Simulation summary

a freestanding (010)-oriented ZrO2 thin film 6 cation layers thick, cut from the ferroelectric orthorhombic Pca2_1 phase (polar axis along c, 2 H2O adsorbed on each surface per 27 Å² cell) was studied in r2SCAN+rVV10 (remark: not checked against measurements; sensitive to the arrangement of H; the k-mesh can miss a band edge), where its ionisation energy (mean of both faces) equals 7.26 eV, its electron affinity (mean of both faces) equals 2.75 eV and its calculated band gap (counting any surface states) equals 4.50 eV.
Silicon incorporated on the nitrogen sublattice in wurtzite GaN (in the q = -1 charge state) was studied in r2SCAN, where its displacement of Si from the lattice site equals 0.02 Å.
The ligand transfer O* + SiF4 → O-SiF3* + F*, which hands F to a top In atom (originally bonded to 5 O) on bare bixbyite In2O3(111) (1.78 nm² cell) was studied in r2SCAN+rVV10 (remark: not checked against measurements), where its adsorption energy before reaction (negative if bound) equals -1.36 eV.
A surface Ir atom (bonded to 9 Ir, and to Se of the adsorbate; 0.1 Å above the adsorbate-free surface's top heavy atom; one of 2 alike) beside reacted H2Se (split into Se (on Ir) and 2 × H (on Ir)) on pristine Ir(111) (at a coverage of 0.98/nm²) was studied in PBEsol ΔSCF on r2SCAN+rVV10 geometries (remark: its lab check passed, but had no case like this; other products may be lower), where its core-level Ir 4f7/2 binding energy (from the Fermi level, calibrated to one measured line) equals 60.53 eV and its core-level Ir 4f7/2 binding-energy shift (relative to the substrate's own line) equals -0.28 eV.
Within HSE06 on r2SCAN geometries, an O atom (bonded to 4 Zn; 3.63 Å from the defect) at interstitial H (charge +1; as a hydroxyl; nearest metals Zn at 2.6 Å, Zn at 2.7 Å, Zn at 2.8 Å, Zn at 3.0 Å and Zn at 3.0 Å) in amorphous Ga-Zn mixed oxide with a molar Ga-to-Zn ratio of 1:5 (remark: such values missed their lab check; a learned potential made the glass; includes a lasting rearrangement of the glass) is found to have a quadrupole coupling C_Q of ¹⁷O of -2.35 MHz.
Within r2SCAN+rVV10, AlHMe2 adsorbed on amorphous Al2O3 with 7.2 OH per nm² (molecular adsorption, coverage 0.90 nm⁻²) (remark: one small patch, and a learned potential made the glass; the surface is metastable, as it has a lower form; a bond of the surface opens) is found to have a shortest bond from adsorbate Al to surface O of 1.88 Å, a largest change in Al-H bond length on adsorption of 0.053 Å and a largest change in Al-C bond length on adsorption of 0.032 Å.
an isolated Mn adatom on clean β-Si3N4(0001) was studied in HSE06+D3(BJ)//r2SCAN+rVV10 (remark: the same calculation in r2SCAN+rVV10 missed its lab check on metal adatoms; the surface is metastable, as it has a lower form), where its adsorption energy from the free atom (negative if bound) equals -4.155 eV.
Within harmonic transition-state theory on optB88-vdW//rev-vdW-DF2, scission of surface-bound CH3CH into surface-bound CH3 and CH on the Ni/Si termination of NiSi(111) (remark: the same calculation in rev-vdW-DF2 missed its lab check on barriers) is found to have a log10 of the forward rate constant in s⁻¹ (200 °C) of -7.8, a log10 of the forward rate constant in s⁻¹ (300 °C) of -4.2, a log10 of the forward rate constant in s⁻¹ (400 °C) of -1.6 and a log10 of the backward rate constant in s⁻¹ (300 °C, per site at unit coverages) of -9.1.